Simulation summary

According to RPBE, a (001) slab of Fe4V in Fmmm, no. 69 (slab: large) has a RPBE adsorption energy of CH of 0.84 eV.

At the RPBE level, the (001) surface of MgNi2Si2 in Cmcm (slab: large) shows a RPBE adsorption energy of CH of 2.54 eV.